{"formula": "bcc Mo Σ13(431)[-111] symmetric tilt GB with Al solute", "case": "0.99 solute atoms per nm²", "xc": "RPBE", "remark": "the same calculation in r2SCAN missed its lab check", "segregation energy from its most stable site in bulk Mo (negative if bound) (most stable site) [eV]": -0.11}